Calculated properties

| Compound | Symmetry | System | Method | Remark | Result |
|---|---|---|---|---|---|
| Zr5TaGe4 | P4/m | neutral Zr vacancy (4-fold site), 30-atom cell, from the pure elements | PET-MAD-S 1.6 (machine-learned potential) | - | ΔE_f 2.48 eV |
| Au2Ti | I4/mmm | gold-site lithium, 1 in 18 | r2SCAN | - | DOS near E_F (about ±0.4 eV) 0.528 states/eV per atom; spin polarisation of the electronic states near the Fermi level 42.38 %; total spin magnetic moment of the cell 5.051 μ_B; maximum atom-resolved spin moment 0.511 μ_B |
| GeSi6C | Amm2 | - | GFN1-xTB (tight binding) | - | DOS near E_F (about ±0.4 eV) 0.177 states/eV per atom |
| Y2Cs2S3Te | P3m1 | - | vdW-DF2 | - | calculated VBM–CBM gap 0.97 eV |
| Mg4Ir2GeSi | P-6m2 | (11-20) surface, 8.4 Å film | PBEsol | - | E_surf 1.40 J/m^2 |
| TaZr2Ba3O9 | P-3m1 | - | rev-vdW-DF2 | - | DOS near E_F (about ±0.4 eV) 0.187 states/eV per atom |
| Ga8Al4As2BiSb9 | Pm | close pair | HSE06 | - | calculated energy gap between occupied and unoccupied states 0.116 eV |
| Al5CuIr4 | P4/mmm | copper-site iron, 1 in 4 | r2SCAN+rVV10 | - | DOS near E_F (about ±0.4 eV) 0.191 states/eV per atom; spin polarisation of the electronic states near the Fermi level -5.63 %; total spin magnetic moment of the cell 1.374 μ_B; maximum atom-resolved spin moment 1.673 μ_B |
| CuPN2 | I-42d | copper-site scandium, 1 in 8 | HSE06 | doubtful: it includes the strain energy of another functional's geometry | substitution energy E_sub 0.88 eV |
| TaZr3Si2 | Fmm2 | - | PET-MAD-S 1.6 (machine-learned potential) | - | lowest optical-branch frequency at the BZ center (negative for an imaginary mode) 112.0 cm⁻¹ |
| GaZnIr2 | P4/mmm | neutral iridium on the zinc site, 32-atom cell, from the pure elements | r2SCAN+SOC | doubtful | ΔE_f 1.92 eV |
| Rh5FeMg4 | P4/mmm | (101)-oriented surface, 9.0 Å film | r2SCAN | - | work function Φ 3.73 eV |